Co3NiAg2Al6 (I4mm) by r2SCAN => mass density 6.476 g/cc, mean nearest-neighbour (NN) spacing 2.505 Å, unit-cell parameter a 4.046 Å, cell length c 19.20 Å, Co–neighbour distance averaged over the 8 closest atoms 2.460 Å, Ni–neighbour distance averaged over the 8 closest atoms 2.481 Å
Ca4Zn2Cd2As3P (Pm) by HSE06 => mass density 4.410 g/cc, mean nearest-neighbour (NN) spacing 2.729 Å, unit-cell parameter a 6.902 Å, length of lattice vector b 4.233 Å, cell length c 10.13 Å, interaxial angle β in the conventional cell 101.0 deg
NbNi (P4/mmm) by HSE06 => density of states within about 0.2 eV of the Fermi energy 0.715 states/eV per atom, average electron speed at the Fermi level 5.689 10⁵ m/s
Ru2CoAl3 (P4/mmm), (101) surface, 8.4 Å film by HISS (remark: doubtful: the cells may be in different spin or electronic states, so their differences needn't come from the stated change) => E_vac − E_F 3.70 eV
In6NPAs4 (Pm), neutral As vacancy (site 2 of 4), 24-atom cell by r2SCAN => average outward displacement of the defect's nearest neighbors -0.162 Å, maximum host-atom displacement 0.681 Å
Zr4RuAlC2 (P-6m2), (11-20) surface plane, t_film = 6.5 Å by r2SCAN+SOC => E_vac − E_F 3.05 eV
In7N2PAs4 (Imm2) by PBEsol => heat of formation 0.00 eV/atom
La3LuO6 (R-3), neutral missing O atom (V_O) (site 2 of 2), 40 atoms per supercell, pure elements as reference by r2SCAN => defect formation energy 6.91 eV
Mn2RuSn (F-43m) by PBEsol (remark: doubtful) => unit-cell parameter a 6.071 Å, mass density 9.784 g/cc, mean nearest-neighbour (NN) spacing 2.629 Å, minimum interatomic distance 2.629 Å
RbLiPdF6 (P312) by BEEF-vdW => calculated minimum vertical band gap 2.507 eV
strontium gallate (Ama2), O-site F (F_O) (site 1 of 3), site fraction 1/24 by r2SCAN => ΔE_sub 1.20 eV
Hf6NiGa2 (P-62m), Hf-site Zr (Zr_Hf) (14-fold site), 5.56% Zr substitution by PBEsol => density of states within about 0.4 eV of the Fermi energy 0.962 states/eV per atom
Sr3NiAu (C2/m), (010) surface plane, t_film = 8.2 Å by PBEsol => calculated E_g 0.00 eV
ordered Sn0.75Ge0.25S0.25Se1.75 (Cm), two-dimensional crystal, 2-layer by r2SCAN+D3(BJ) => electron effective mass m* 0.32 m_e
TiAl5 (Cmmm), neutral Ti vacancy, 36-atom cell by HSE06 => density of states within about 0.4 eV of the Fermi energy 0.413 states/eV per atom
Sc3InS (R-3m) by r2SCAN => unit-cell parameter a 6.795 Å, cell length c 8.320 Å